Simulation summary

AgBi2F12 in P-1
functional: r²SCAN+rVV10 and HSE06
highest polar LO phonon frequency: 614 cm⁻¹

barium yttrium oxide (BaY2O4) in Fd-3m
functional: DFT-r2SCAN
highest polar LO phonon frequency: 553 cm⁻¹

Tl3AsS3 in R3m
functional: r²SCAN and r²SCAN+rVV10
highest polar LO phonon frequency: 360 cm⁻¹

Cs5Nb2S4Br9 in Immm
functional: r²SCAN and r²SCAN+rVV10
highest polar LO phonon frequency: 582 cm⁻¹